Calculated properties

SnPb2Mg2Se2Te3 (space group Imm2) was studied in PBEsol, where its calculated band gap equals 0.6 eV.
VSi2 (space group Fddd) was studied in PBEsol, where its calculated band gap equals 0.0 eV. In the lab, VSi2 (P6222) shows a band gap of 0 eV (a metal, no gap).